First-principles data

crystal & case & method & remark & result \\
\hline
fluorinated monoclinic HfO2(001), with 7.6 bridging F per nm² & surface O atom (bonded to O and 3 Hf; 2.8 Å below the adsorbate-free surface's top heavy atom) beside reacted F2 (split into 2 × F (on Hf)), coverage 0.95 per nm² & r²SCAN ΔSCF on r²SCAN+rVV10 geometries & its lab check passed, but had no case like this; one of several forms of this termination; the surface is metastable, as it has a lower form; other products may be lower & O 1s XPS shift due to initial-state effects, measured from the substrate's own peak 2.81 eV \\
hydroxylated hexagonal La$_{2}$O$_{3}$(0001) (10.0 OH/nm²) & O atom (in C2H3O2; bonded to C, and to La of the surface; accepting an H bond from O; one of 2 alike) of reacted acetic acid (split into C2H3O2 (on La) and H (on O)), adsorbed at a surface density of 0.83 × 10¹⁴ per cm² & r²SCAN ΔSCF on r²SCAN+rVV10 geometries & not checked against measurements; one of several forms of this termination; the surface is metastable, as it has a lower form; other products may be lower & O 1s CLS in the initial-state approximation, relative to O bonded to C in isolated AcOH molecules -1.06 eV \\